{"compound": "Mg3V2O8", "space_group": "Cmce", "system": "Ag on Mg's site", "method": "the study of a defect (r2SCAN, along one configuration coordinate)", "width of the defect's emission band at half its height, at 300 K [eV]": 0.60, "defect's Huang-Rhys factor": 10.6}
{"compound": "orthorhombic perovskite lead(II) zirconate", "space_group": "Pbam", "system": "point defect Ge_O", "method": "the study of a defect (r2SCAN, along one configuration coordinate)", "width of the defect's emission band at half its height, at 300 K [eV]": 0.50, "defect's Huang-Rhys factor": 16.0}
{"compound": "MgZnSi2As4", "space_group": "I-4", "system": "point defect Cu_Zn", "method": "the study of a defect (r2SCAN, along one configuration coordinate)", "width of the defect's emission band at half its height, at 300 K [eV]": 0.18}
{"compound": "C5H7ON3S·3H2O", "space_group": "P-1", "system": "Sb on S's site", "method": "the study of a defect (r2SCAN+rVV10, along one configuration coordinate)", "width of the defect's emission band at half its height, at 300 K [eV]": 0.59, "defect's Huang-Rhys factor": 3.4}
{"compound": "InS", "space_group": "Pnnm", "system": "Zn on In's site", "method": "the study of a defect (r2SCAN, along one configuration coordinate)", "width of the defect's emission band at half its height, at 300 K [eV]": 0.48, "defect's Huang-Rhys factor": 39.8}
{"compound": "Cd4TeSe3", "space_group": "Pmm2", "system": "Sn on Se's site", "method": "the study of a defect (r2SCAN+rVV10, along one configuration coordinate)", "width of the defect's emission band at half its height, at 300 K [eV]": 0.32, "defect's Huang-Rhys factor": 29.8}
{"compound": "gallium aluminum nitride GaAl3N4", "space_group": "Pm", "system": "point defect Ni_Ga", "method": "the study of a defect (r2SCAN, along one configuration coordinate)", "width of the defect's emission band at half its height, at 300 K [eV]": 0.49, "defect's Huang-Rhys factor": 6.4}
{"compound": "Cd4ZnS5", "space_group": "R3m", "system": "As on S's site", "method": "the study of a defect (r2SCAN, along one configuration coordinate)", "width of the defect's emission band at half its height, at 300 K [eV]": 0.35, "defect's Huang-Rhys factor": 15.5}